DFT results

Task: estimate the r²SCAN result for Mg2SnTi [P4/mmm].
Answer: quadrupole coupling size (Ti) 17.4 MHz, highest NQR line (Ti) 3.73 MHz, field gradient Vzz (Sn) 7.35 ×10²¹ V/m² and field gradient's asymmetry (Sn) 0.18

Task: estimate the r2SCAN+rVV10 result for C24H32I6N4Pb [P-1].
Answer: formation energy -0.16 eV per atom